Calculated properties

According to r²SCAN+rVV10, TiSeI (space group P21/c) (remark: the magnetic order is undecided) has a net magnetic moment of 0.33 μB per atom. According to r2SCAN, Na2In3Ge3 (space group P63cm) has a spin polarisation of the current, negative for the minority spin of 0.00 %, a lowest plasma frequency of any direction of 2.75 eV, a highest plasma frequency of any direction of 3.27 eV, a resistivity times mean free path of 32.2 10⁻¹⁶ Ω m², a resistivity times mean free path, along the best axis of 26.9 10⁻¹⁶ Ω m² and a resistivity times mean free path, along the worst axis of 35.7 10⁻¹⁶ Ω m².